Calculated properties

*C$_{2}$H$_{5}$ → *C$_{2}$H$_{4}$ + *H on the Al/Co-terminated CoAl(110) facet | rev-vdW-DF2 | C-H distance in the transition state (breaking bond) 1.44 Å | magnitude of the transition state's imaginary frequency (rigid slab) 744 cm-1 | net Bader charge on the adsorbate in the transition state -0.58 e | zero-point correction to the forward barrier -0.10 eV
reaction CH$_{3}$N(CH)CHCN(CH$_{2}$)CH$_{3}$* + O* → CH$_{3}$N(C)CHCN(CH$_{2}$)CH$_{3}$* + OH* on the Co(0001) surface | rev-vdW-DF2 (remark: close to its periodic image, so may depend on the cell's size) | C-H distance in the transition state (breaking bond) 1.37 Å | H-O distance in the transition state (forming bond) 1.30 Å | magnitude of the transition state's imaginary frequency (rigid slab) 1459 cm-1 | net Bader charge on the adsorbate in the transition state -1.80 e | zero-point correction to the forward barrier -0.13 eV
cyclo[C(CH$_{2}$)CHCHCHCH](ads) + O(ads) → cyclo[C(CH)CHCHCHCH](ads) + OH(ads) on Ir(211) | rev-vdW-DF2 | C-H distance in the transition state (breaking bond) 1.67 Å | H-O distance in the transition state (forming bond) 1.11 Å | magnitude of the transition state's imaginary frequency (rigid slab) 666 cm-1 | net Bader charge on the adsorbate in the transition state -0.84 e | zero-point correction to the forward barrier -0.18 eV
CH$_{2}$CHCHC(a) → CHCHCHC(a) + H(a) on the (110) face of CsCl-prototype RuSi terminated by both Ru and Si | rev-vdW-DF2 | C-H distance in the transition state (breaking bond) 1.64 Å | magnitude of the transition state's imaginary frequency (rigid slab) 776 cm-1 | net Bader charge on the adsorbate in the transition state -1.52 e | zero-point correction to the forward barrier -0.16 eV
reaction CCHO* + O* → CCO* + OH* on the Ru(10$\bar{1}$1) surface | rev-vdW-DF2 | C-H distance in the transition state (breaking bond) 1.46 Å | H-O distance in the transition state (forming bond) 1.20 Å | magnitude of the transition state's imaginary frequency (rigid slab) 1483 cm-1 | net Bader charge on the adsorbate in the transition state -1.26 e | zero-point correction to the forward barrier -0.16 eV
reaction Ru(acac)3* → Ru(CH3C(O)CC(CH3)O)(acac)2* + H* on Al-terminated RuAl(100), acac: acetylacetonate | rev-vdW-DF2 (remark: a much lower path may exist) | C-H distance in the transition state (breaking bond) 1.47 Å | magnitude of the transition state's imaginary frequency (rigid slab) 1140 cm-1 | net Bader charge on the adsorbate in the transition state -4.50 e | zero-point correction to the forward barrier -0.24 eV
the reaction CH3CH2CH3* → CH3CH2CH2* + H* on Rh(211) | rev-vdW-DF2 | C-H distance in the transition state (breaking bond) 1.57 Å | magnitude of the transition state's imaginary frequency (rigid slab) 762 cm-1 | net Bader charge on the adsorbate in the transition state -0.04 e | zero-point correction to the forward barrier -0.14 eV
the reaction cyclo[C(CHCH)CCCHCHCH]* → cyclo[C(CHC)CCCHCHCH]* + H* on Mo(321) | rev-vdW-DF2 | C-H distance in the transition state (breaking bond) 1.68 Å | magnitude of the transition state's imaginary frequency (rigid slab) 912 cm-1 | net Bader charge on the adsorbate in the transition state -2.55 e | zero-point correction to the forward barrier -0.13 eV
the reaction CH3CCH* → CH3CC* + H* on Si-terminated NiSi2(111) | rev-vdW-DF2 | C-H distance in the transition state (breaking bond) 1.50 Å | magnitude of the transition state's imaginary frequency (rigid slab) 1226 cm-1 | net Bader charge on the adsorbate in the transition state -1.63 e | zero-point correction to the forward barrier -0.19 eV
reaction CpH* → (Cp)* + H* on Si-terminated tetragonal MoSi2(112) | rev-vdW-DF2 | C-H distance in the transition state (breaking bond) 1.63 Å | magnitude of the transition state's imaginary frequency (rigid slab) 607 cm-1 | net Bader charge on the adsorbate in the transition state -1.10 e | zero-point correction to the forward barrier -0.18 eV
CH$_{2}$CHC(O)CHCCHC* → CHCHC(O)CHCCHC* + H* on Ni(111) | rev-vdW-DF2 | C-H distance in the transition state (breaking bond) 1.76 Å | magnitude of the transition state's imaginary frequency (rigid slab) 851 cm-1 | net Bader charge on the adsorbate in the transition state -1.44 e | zero-point correction to the forward barrier -0.16 eV
HCN* → CN* + H* on Cu(111) | rev-vdW-DF2 | C-H distance in the transition state (breaking bond) 1.51 Å | magnitude of the transition state's imaginary frequency (rigid slab) 956 cm-1 | net Bader charge on the adsorbate in the transition state -0.53 e | zero-point correction to the forward barrier -0.17 eV
reaction cyclo[CH2CH2CHCHCH]* → CpH* + H* on Si-terminated PtSi(011) (axes b < a < c) | rev-vdW-DF2 | C-H distance in the transition state (breaking bond) 1.72 Å | magnitude of the transition state's imaginary frequency (rigid slab) 565 cm-1 | net Bader charge on the adsorbate in the transition state -0.81 e | zero-point correction to the forward barrier -0.17 eV
the reaction W((CH3)3CN)2(N(CH3)2)2* → W((CH3)3CN)2(CH3NCH2)(N(CH3)2)* + H* on W(110) | rev-vdW-DF2 | C-H distance in the transition state (breaking bond) 1.54 Å | magnitude of the transition state's imaginary frequency (rigid slab) 910 cm-1 | net Bader charge on the adsorbate in the transition state -1.76 e | zero-point correction to the forward barrier -0.13 eV
*CH$_{2}$OH → *CHOH + *H on the Al/Ir-terminated IrAl(110) facet | rev-vdW-DF2 | C-H distance in the transition state (breaking bond) 1.45 Å | magnitude of the transition state's imaginary frequency (rigid slab) 658 cm-1 | net Bader charge on the adsorbate in the transition state -0.44 e | zero-point correction to the forward barrier -0.14 eV
reaction CH* → C* + H* on Si-terminated C49-TiSi2(021) (axes a < c < b) | rev-vdW-DF2 | C-H distance in the transition state (breaking bond) 1.61 Å | magnitude of the transition state's imaginary frequency (rigid slab) 1209 cm-1 | net Bader charge on the adsorbate in the transition state -2.15 e | zero-point correction to the forward barrier -0.15 eV